amorphous mixed oxide of indium, gallium and zinc in the atomic proportions 1:1:4, O atom (bonded to 1 Ga and 2 Zn; 2.96 Å from the defect) at an O vacancy holding one H (charge -1; as H on metal; the missing O was bonded to 1 Ga and 2 Zn; nearest metals Zn at 1.6 Å, Zn at 1.7 Å, Zn at 2.1 Å, Zn at 2.2 Å and Zn at 3.3 Å) by r2SCAN (remark: such values missed their lab check; a learned potential made the glass; it may ionize in a larger cell; metals trap two of the electrons, and in HSE06 such forms are almost never as stable as charge +1; includes a lasting rearrangement of the glass) → quadrupole coupling C_Q of ¹⁷O 4.53 MHz, field-gradient asymmetry η 0.23